According to GGA-PBEsol, the band of the antisymmetric C-H stretch of CH3 bonded to N (the lower in wavenumber of 2 such; 3 modes per cell) at the reacting site after the step N-H* + Hf(NEtMe)4 → N-Hf(NEtMe)3* + HNEtMe on dimerized Si(100)-(2×1) slab with one Si–NH2 and one Si–H bond per dimer (all Si–NH2 on the same side of the row) (cell area 1.2 nm²) (remark: the product may have lower forms) has a d_avg of the bonds involved in the stretching mode of 1.112 angstrom.
According to transition-state theory with Eckart tunneling on ωB97M-V//ωB97X-D3(BJ), the ligand-exchange channel of the gas-phase Ta(CH3)3Cl2 + SiH3N(CH3)2 reaction leading to Ta(N(CH3)2)(CH3)2Cl2 + SiH3CH3 (remark: not checked against measurements) has a log10 rate constant (cm3 molecule-1 s-1, 100 °C, high-P limit) of -30.0, a log10 rate constant (cm3 molecule-1 s-1, 200 °C, high-P limit) of -27.3, a log10 rate constant (cm3 molecule-1 s-1, 300 °C, high-P limit) of -25.6 and a log10 rate constant (cm3 molecule-1 s-1, 400 °C, high-P limit) of -24.3.
At the PBEsol on HSE06 geometries level, a La–C defect pair (La(Zr)–C(O)) in monoclinic ZrO2 (P21/c) (charge 0, spin 1/2, on the O site with 4 Zr at a mean 2.21 Å, about C1 symmetry, nucleus: Zr with 6 O at 2.02 to 2.39 Å and 1 C at 2.15 Å, 2.15 Å from the atom with the most spin) shows a quadrupole interaction constant eQV_zz/h for zirconium-91 of -57.9 MHz and an atomic spin population (Voronoi partitioning) of 0.014 electrons.
According to rev-vdW-DF2, CH2CH2OH adsorbate on Rh(111) predosed with 1.3 hfac per square nanometre (1.57 nm² cell, hfac: hexafluoroacetylacetonate) has a net charge of the adsorbed species by Bader analysis of 0.00 e, a work function change upon adsorption, ΔΦ of -0.40 eV and an upper end of the adsorbate's harmonic vibrational spectrum of 3403 1/cm.
At the HSE level, a Sr–C defect pair (Sr(Hf)–C(O)) in HfZrO4 (hafnium zirconium oxide) (Pc) (polar orthorhombic phase, Hf and Zr in alternate (001) planes, charge +1, spin 1/2, on the O site with 2 Hf and 2 Zr at a mean 2.19 Å, about C1 symmetry, nucleus: C with 2 O at 1.38 to 1.39 Å, 1 Zr at 2.28 Å and 2 Hf at 2.36 to 2.75 Å, part of the defect and with the most spin) (remark: this charge is never the stable one) shows a ¹³C Fermi contact term a of 74.1 MHz, a dipolar part of the ¹³C hyperfine interaction, (A∥ − A_iso)/2 of 62.7 MHz, an atomic spin population (Voronoi partitioning) of 0.564 electrons, an atomic s spin population ρs (PAW sphere) of 0.021 electrons and a PAW-sphere p spin population of the atom of 0.312 electrons.
At the HSE06 on r²SCAN geometries level, an O atom (bonded to 1 In, 1 Ga and 2 Zn; 2.30 Å from the defect) at interstitial H (charge -1; as a hydroxyl; nearest metals Zn at 2.4 Å, Zn at 2.4 Å, Zn at 2.4 Å, Ga at 2.6 Å and In at 2.7 Å) in amorphous mixed oxide of indium, gallium and zinc in the atomic proportions 5:1:6 (remark: such values missed their lab check; a learned potential made the glass; it may ionize in a larger cell; metals trap two of the electrons, and in HSE06 such forms are almost never as stable as charge +1; includes a lasting rearrangement of the glass) shows a C_Q(¹⁷O) of -2.02 MHz.
According to rev-vdW-DF2, the reaction Ru(CH2CHCHCH2)(PhEt)* → Ru(cyclo[C(CHCH3)CHCHCHCHCH])(CH2CHCHCH2)* + H* on Ru(0001) (PhEt: ethylbenzene) (remark: this method puts whole depositions too far uphill; a bond is so stretched that an adsorbate may be little more than its pieces; an adsorbate's ring lies on the surface, and has nearly left its metal) has a ΔEr (each adsorbed species calculated separately) of -1.08 eV.
According to LAK on r²SCAN geometries, an In atom (bonded to 6 O; 3.53 Å from the defect) at an O vacancy with one H 3.5 Å away (charge -1; as H on metal; the missing O was bonded to 3 In and 1 Ga; the metals nearest to the vacant site are In at 1.6 Å, In at 1.8 Å, In at 2.2 Å, Zn at 3.5 Å and Ga at 3.6 Å) in amorphous InGaZnO4 (a-InGaZnO4) (remark: such values missed their lab check, which had only other elements; a learned potential made the glass; metals trap two of the electrons, and in HSE06 such forms are almost never as stable as charge +1) has an indium-115 quadrupolar coupling C_Q of 266 MHz.
According to r²SCAN, an O atom (bonded to 4 In; 3.61 Å from the defect) at an O vacancy holding one H (charge -1; as H on metal; the missing O was bonded to 4 In; nearest metals In at 1.9 Å, In at 1.9 Å, In at 2.2 Å, In at 2.7 Å and In at 3.9 Å) in amorphous mixed oxide of indium, gallium and zinc in the atomic proportions 4:1:1 (remark: not checked against measurements; a learned potential made the glass; it may ionize in a larger cell; metals trap two of the electrons, and in HSE06 such forms are almost never as stable as charge +1; without the cell's charged background, about 0.2 eV higher per unit of positive charge; with the core hole its sign may differ) has an O 1s BE shift (initial state only) vs. mean O BE of the defect-free film of -0.27 eV and an initial-state O 1s core-level shift (CLS) from the same atom's binding energy in the pristine structure of -0.05 eV.
According to HSE, Mo on W's site next to P on Se's site in 2H-WSe2 (P63/mmc) (2H polytype, at the measured lattice, charge 0, Cs symmetry, local vibrational mode: the 2nd highest of 3, mainly a stretch of W-P) has a mode frequency (harmonic) of 364 1/cm.
According to GGA-PBEsol, the Cu-decorated (001) Σ5 twist GB in BCC Mo (with 1.01 solute atoms per square nanometre) (remark: the same calculation in r2SCAN missed its lab check) has a segregation energy at the most favorable segregation site, referenced to the lowest-energy bulk Mo site (negative means segregation is favorable) of -0.80 eV.
According to HSE, a Ge–Cl defect pair (Ge(Al)–Cl(O)) in sapphire (Al2O3) (charge +1, spin 1/2, about C1 symmetry, nucleus: O with 1 Ge at 1.83 Å and 3 Al at 1.85 to 2.02 Å, 1.83 Å from the atom with the most spin) (remark: this charge is never the stable one) has a principal component of A(¹⁷O) with the smallest absolute value of -90.3 MHz, a ¹⁷O HFC principal value Aii (second largest in magnitude) of -90.5 MHz, a ¹⁷O HFC principal value Aii (greatest in magnitude) of -148 MHz and a core-polarization contribution to the ¹⁷O isotropic hyperfine coupling constant of 14.2 MHz.
According to GGA-PBEsol, the band of the Pt-O stretch of O bonded to Pt and Ru (mixed with the symmetric Pt-O stretch of O bonded to three Pt; 2 modes per cell) at the reacting site after the step RuO4 → RuO3* + O* on clean (111) surface of platinum (cell area 1.1 nm²) (remark: the product may have lower forms) has a d_avg of the bonds involved in the stretching mode of 2.022 angstrom.
At the rev-vdW-DF2//r²SCAN+rVV10 level, the etch step *OH + *OH → *O + H2O(g) (H2O forming from OH and a neighbouring OH; once the site has reacted with 2 HF) on bare (111) surface of cubic bixbyite In2O3 (1.78 nm² surface cell) (remark: not checked against measurements; other bonds change too; the initial surface may have a lower form) shows a reaction energy (to the separated products, at the best site found) of 1.64 eV.
According to r²SCAN+rVV10, a C atom (in C4H10Al; bonded to 2 H, C and Al; one of 2 alike) of reacted AlEt3 (split into C4H10Al (on Cu and O) and C2H5O (with O from the slab, with no bond to the surface)) on bare, unpassivated (111) Cu2O (0.81 nm⁻² coverage) (remark: another termination may be more stable; the surface is metastable, as it has a lower form; other products may be lower) has a d(C–H) of 1.10 angstrom, a carbon–carbon bond length of 1.54 angstrom, a d(C–Al) of 2.00 angstrom and a vertical distance above the highest heavy atom of the adsorbate-free surface of 2.3 angstrom.
At the RPBE//rev-vdW-DF2 level, the reaction MoI4* → MoI3* + I* on Si-terminated Mo3Si(110) precovered with 14.8 H per nm² (1.35 nm² cell) (remark: the layer rearranges into a higher form than its reference, and a lower one may exist; an adsorbed state may be short-lived) shows a reaction barrier measured from the adsorbed reactant of 0.56 eV.
According to PBEsol on HSE06 geometries, a vacancy of B next to interstitial H in BN (F-43m) (charge +1, spin 3/2, about C3v symmetry, nucleus: N with 4 B at 1.57 Å, 2.41 Å from the atom with the most spin, mean of 3 alike) (remark: a state with opposed spins is lower; not HSE06's ground state; not a gapped ground state in this method) has an isotropic hyperfine parameter A_iso of ¹⁴N of 1.90 MHz, a dipolar hyperfine coupling T of ¹⁴N (A∥ = A_iso + 2T) of 1.09 MHz, a ¹⁴N nuclear quadrupole coupling constant of 0.24 MHz and an atomic spin population (Voronoi partitioning) of 0.057 electrons.
According to HSE, a Ti–In defect pair (Ti(Hf)–In(Hf)) in baddeleyite-type HfO2 (ground-state structure at each charge state q) (remark: the pair may not be bound; not checked against measurements) has a (-/2-) defect level above the top of the valence band of 4.05 eV, a pressure coefficient of the (-1/-2) charge transition level with respect to the valence band edge of 23 meV/GPa and a rate of change with pressure of EC − ET for the (-1/-2) level of -23 meV/GPa.
At the LAK on r²SCAN geometries level, a Ga atom (neighbours O at 1.85, 1.87 and 1.87 Å; nearest metal Ga at 2.66 Å; 1.19 Å from the defect) with the most spin in its sphere at an O vacancy with one H 3.0 Å away (charge 0; as H on metal; the missing O was bonded to 3 Ga; the metals nearest to the vacant site are Ga at 1.2 Å, Ga at 1.8 Å, Ga at 2.5 Å, Ga at 3.1 Å and Ga at 3.2 Å) in amorphous Ga2O3 (a-Ga2O3) (remark: not checked against measurements; a learned potential made the glass; the isotropic part lacks core polarization; this form is never the stable one in HSE06) shows an isotropic hyperfine parameter for ⁶⁹Ga of 2398 MHz, a smallest-magnitude ⁶⁹Ga A-tensor principal value of 2310 MHz, an intermediate-magnitude principal component of the gallium-69 hyperfine interaction of 2312 MHz and a principal ⁶⁹Ga HFCC (largest in magnitude) of 2571 MHz.
According to rev-vdW-DF2, Al(CH3CH(CH2)CH3)Cl adsorbed on Al/Cu-terminated θ-CuAl2(101) has a net charge of the adsorbed species by Bader analysis of 0.16 e, a ΔΦ (after minus before adsorption) at one adsorbate per 1.41 nm² of -0.09 eV and an upper end of the adsorbate's harmonic vibrational spectrum of 3000 1/cm.
According to rev-vdW-DF2, OH on Al/Co-terminated CoAl(110) with 13.2 preadsorbed O atoms/nm² (surface cell area 0.91 nm²) (remark: this method missed its lab check on clean surfaces; the surface itself rearranges; the layer rearranges into a higher form than its reference, and a lower one may exist; an adsorbed state may be short-lived; may include a further rebuilding of the surface) has an energy of formation from H2O(g) and H2(g) of -1.74 eV and a shift in adsorption energy vs. the clean surface (positive if weaker) of -0.87 eV.
According to GGA-PBEsol, a Sb monomer at a close-packed step on Cu(100) (remark: the same calculation in r2SCAN+rVV10 missed its lab check on barriers) has a hop barrier on the terrace at the top of the step of 0.690 eV, a migration barrier along the step bottom, by hopping of 0.302 eV, an activation energy for hopping down over the step edge, starting at the upper edge of 1.206 eV, a saddle-point energy for hopping down the step relative to the terrace-diffusion saddle point of 0.468 eV, an Eex for descent of the step (from the upper edge) of 0.607 eV and an ES barrier for descent by exchange, E_saddle(step) − E_saddle(terrace) of -0.131 eV.
According to BEEF-vdW on rescaled rev-vdW-DF2 geometries, subsurface interstitial Cl under the Si-terminated TaSi2(10-12) surface (1.0 Cl atoms/nm², most stable site up to 2.15 Å deep) (remark: the same calculation in rev-vdW-DF2 missed its lab check on pure metals; a host atom moved far off its site; metastable, as a structure with a displaced host atom lies over 1 eV lower; reference state: a host atom moved far off its site) has an E − E(Cl on surface) of 6.98 eV.
At the harmonic transition-state theory on RPBE//rev-vdW-DF2 level, the reaction IrCl(CO)3* → Ir(CO)3* + Cl* on Si-terminated IrSi(011) (axes b < a < c) precovered with 3.8 N(CH3)2 per nm² (surface cell area 1.57 nm²) (remark: any barrier to entering the layer is left out; may be too fast, as any rise to the separated fragments isn't counted) shows a log10 of the reactive uptake coefficient at 300 °C, excluding site blocking by the layer of -12.5.
According to r²SCAN on HSE06 geometries, Si-site Pt in zinc-blende SiGe (an ordered alloy, charge +1, spin 1/2, about C3v symmetry, nucleus: Ge with 3 Si at 2.39 to 2.40 Å and 1 Pt at 2.42 Å, 2.42 Å from the atom with the most spin) (remark: sensitive to the k-mesh) has an atomic spin population (Voronoi partitioning) of 0.197 electrons.
At the GGA-PBEsol level, the band of the symmetric C-H stretch of CH3 bonded to Si (2 modes per cell) at the reacting site after the step O-H* + SiMe3(OEt) → O-SiMe2(OEt)* + CH4 on amorphous SiO2 slab bearing 4.1 OH per square nanometer of surface (cell area 1.5 nm²) (remark: such values missed their lab check in r2SCAN+rVV10; one small patch, and a learned potential made the glass; the product may have lower forms) shows a mean harmonic wavenumber weighted by IR intensity of 2953 1/cm.
According to ωB97M-V//ωB97X-D3(BJ), the gas-phase ligand exchange PtH2(CH3)Cp + BH3 → PtH3Cp + BH2CH3 has an Eckart tunneling correction factor for the highest transition state at 100 °C of 1.1, an Eckart tunneling correction factor for the highest transition state at 200 °C of 1, an Eckart tunneling correction factor for the highest transition state at 300 °C of 1 and an Eckart tunneling correction factor for the highest transition state at 400 °C of 1.
According to HSE, a N–Ga defect pair (N(i)–Ga(Al)) in wurtzite AlN (charge +1, spin 1, about Cs symmetry, nucleus: N with 1 N at 1.27 Å, 1 Al at 1.90 Å and 1 Ga at 1.96 Å, part of the defect and with the most spin) has an isotropic hyperfine parameter A_iso of ¹⁴N of 11.1 MHz, a dipolar hyperfine coupling T of ¹⁴N (A∥ = A_iso + 2T) of 13.2 MHz, a ¹⁴N nuclear quadrupole coupling constant of -1.18 MHz, a nuclear quadrupole coupling asymmetry η of 0.18, an atomic spin population (Voronoi partitioning) of 0.851 electrons and an atomic s spin population ρs (PAW sphere) of 0.018 electrons.
According to r²SCAN+rVV10, one triplet O2 molecule in non-crystalline Y2Si2O7 (solute at rest in its lowest-energy site in one amorphous cell, centred 2.44 Å from the nearest atom of the solute-free host, minimum solute–host separation r(O–Y) = 2.51 Å) (remark: a learned potential made the glass; the search can miss sites where the gas takes an electron or reacts) has a net molecular charge (Bader) of -0.14 e, a molecular spin population as a fraction of that of the isolated molecule of 0.93, a separation of the bonded atoms in the molecule of 1.233 angstrom, a maximum displacement magnitude among the glass matrix atoms of 0.13 angstrom and a glass deformation energy E_def of 0.13 eV.
According to r²SCAN, lanthanum at the coincidence-lattice interface of copper (111) with the nitrogen-terminated (111) face of TiN (area per solute 0.66 nm², supercell with 4:3 surface cells, rotation angle 30°, in-plane strains in TiN of -2.4% and -2.4%) (remark: not checked against measurements; an idealized interface, with no sites tried inside the TiN; may depend strongly on the coverage; the two sides sheared, so it depends on the coverage) has a ΔE_seg for the most stable segregation site, bulk Cu substitutional reference (negative = attractive) of -1.94 eV.
At the HSE level, P on La's site in cubic La2O3 (Ia-3) (on the 8a site with 6 O neighbours at a mean 2.45 Å) (remark: a further charge may be stable) shows a highest thermodynamically stable charge state of 2 e and a minimum stable charge state of 0.00 e.
According to HSE06 ΔSCF, an O atom (bonded to 2 Si at 1.61 Å with an angle of 148°; 3.3 Å from the defect's centre; 0.8 Å into the amorphous SiO2 from the interface) at a Si dangling bond (backed by two Si and one Ge, a model of the Pb1 centre) (charge 0; spin moment 1 μB; 1.0 Å into the Si0.5Ge0.5 from the interface) in a stack of SiO2/strained-Si0.5Ge0.5(001) (in-plane lattice constant of Si) (remark: atoms' shifts narrowly missed their lab check; one small model of the interface; the alloy is an ordered stand-in; the mean of any spin-split line) has an O 1s binding energy shift with respect to the same atom without the defect of -0.05 eV.